Task: estimate the HSE06 result for the CoAg3Zn4(110) surface in P4/mmm, no. 123 (film thickness 10.1 Å).
Answer: calculated bandgap energy 0.0 eV

Task: estimate the TASK result for a neutral Mn vacancy in MgAg2MnO4 in P2/m (32-atom cell) (remark: doubtful: the moment doesn't fit the electron count, so bands are partly filled on this k-mesh).
Answer: net spin magnetization integrated over the cell 7.147 μ_B and highest spin magnetic moment among all atomic sites 3.113 μ_B

Q: What does LDA give for substitutional Pd in Mo (molybdenum) in Im-3m, no. 229 (1-in-32 replacement) (remark: doubtful: it includes the strain energy of another functional's geometry)?
A: The substitutional energy is 0.7 eV.

Q: What does HISS+SOC give for the CsKPdH4(100) surface in I-4m2, no. 119 (film thickness 6.1 Å)?
A: The calculated lowest direct band-gap energy E_dir is 4.556 eV.

Task: estimate the HSE06 result for V6B3C in C2/m (remark: doubtful: it includes the strain energy of another functional's geometry).
Answer: E_form -0.6 eV/atom

Task: estimate the r²SCAN+D3(BJ)-ATM result for P substituting for S (site 3 of 5) in Mg3Cd3S5Te in Cm (1 in 15).
Answer: calculated occupied-unoccupied gap 0.000 eV

Task: estimate the HSE06 result for a neutral P vacancy in Mg2Fe3P in R-3m (24-atom cell, from the pure elements) (remark: not the ground state; doubtful: it includes the strain energy of another functional's geometry).
Answer: formation enthalpy 2.6 eV

Task: estimate the r2SCAN result for CsUO3Br in P2_1/m, no. 11 (remark: doubtful).
Answer: harmonic average of the effective mass of holes over crystal directions 5.121 m0

Q: What does r2SCAN give for Sc2AsSb in P4/mmm, no. 123?
A: The a-axis lattice constant is 4.023 Å, the unit-cell edge length c is 5.696 Å, the crystal density is 5.162 g cm⁻³, the nearest-neighbor distance averaged over all atoms is 2.845 Å and the average distance between As and its 6 nearest neighbours is 2.846 Å.

Q: What does HSEsol give for Ca2PdIn in P4/mmm, no. 123?
A: The electronic density of states near the Fermi level (within about 0.4 eV) is 0.420 states/eV per atom.

Q: What does r2SCAN give for a neutral Se-site vacancy in BaYAgS2Se in Cmcm, no. 63 (36-site supercell, all Δμ = 0 relative to the elemental phases)?
A: The formation enthalpy is 2.6 eV.

Task: estimate the LDA result for a neutral As vacancy (site 1 of 7) in In4Ga2AlAs7 in Cm (42-atom cell) (remark: doubtful: the moment doesn't fit the electron count, so bands are partly filled on this k-mesh).
Answer: net spin magnetization integrated over the cell 0.637 μ_B and highest spin magnetic moment among all atomic sites 0.126 μ_B

Q: What does LDA give for Br replacing Ge in antifluorite dimagnesium germanide (1-in-16 replacement)?
A: The substitutional energy is 0.7 eV.

Task: estimate the HSE06 result for the (100) surface of SnGeSSe in Pmmn (4.0 Å film).
Answer: ionization energy 5.2 eV

Task: estimate the HSE06 result for the HfNi2Cu(100) surface in I4/mmm, no. 139 (film thickness 3.8 Å) (remark: doubtful).
Answer: electronic density of states near the Fermi level (within about 0.2 eV) 0.606 states/eV per atom

Task: estimate the r2SCAN result for Pb replacing Bi in LaBiRu2O6 in R3, no. 146 (1-in-4 replacement) (remark: doubtful: the average over energy may be far from the value at the Fermi level itself, and can even change the other way).
Answer: electronic density of states near the Fermi level (within about 0.4 eV) 0.722 states/eV per atom